Computed values

Within PET-OMat-S (machine-learned potential), C4 Hf1 Si2 Ta1 (space group No. 156) is found to have a V/N of 12.8 Å3/atom.
Nb1 S1 Se5 Ti2 (space group No. 156) ((0001) plane strained biaxially by +3%) was studied in HSE, where its computed band gap equals 0.00 eV.
the Hf-Fe-Rh-In compound HfFeRhIn (space group No. 216) was studied in r²SCAN-L, where its V/N equals 15.9 Å3/atom.
Lu2MoWN6 (space group R3) was studied in optB88-vdW (remark: doubtful: it includes the strain energy of another functional's geometry), where its E$_{f}$ equals -1.37 eV per atom.
the sodium tantalum fluoride NaTaF$_{6}$ (space group No. 132) (+2.25% shear deformation between [001] and [110]) was studied in r²SCANh, where its computed minimum direct band gap equals 7.973 eV.
the ruthenium oxide RuO$_{4}$ (space group No. 15) ((001) plane strained biaxially by +2%) was studied in PET-OMAD-S+D3(BJ) (machine-learned potential), where its energy relative to the unstrained structure equals 0.832 meV/atom and its average in-plane stress (tensile positive) equals 0.413 GPa.
Within r²SCAN, WPd3 (space group Pm-3n) is found to have a V/N of 15.1 Å3/atom.
Within r²SCAN, the Ti-Mo compound TiMo$_{3}$ (space group No. 225) ((111) plane strained biaxially by +1%) is found to have a computed band gap of 0.00 eV.